Simulation summary

formula	method	remark	d<sub>min</sub>(adatom–Ir) at the saddle point of the lowest-energy hopping path [angstrom]	elevation above the unadsorbed surface's outermost atom at the activated state of the easiest hop [angstrom]	Bader charge at the saddle point of the lowest-barrier hop [e]	abs(m<sub>s</sub>) of the adatom from Hirshfeld partitioning, saddle point of the lowest-barrier hop [Bohr magnetons]
lone Ir adatom on an Mo-doped Ir(111) surface (1/4 of top-layer sites substituted)	r2SCAN+rVV10	the added element's arrangement is assumed	2.40	1.92	-0.16	1.22